According to r²SCAN, an extra zinc atom in CH2-bridged organosilicate glass (SiCOH) with a CH2 bridge fraction of 0.25 (for q = +2, averaged over cells with only the lowest-energy site of each counted) (remark: the glass is a bond-switching model) has a Bader charge of Zn of 1.40 e and a net spin moment of 0 μB.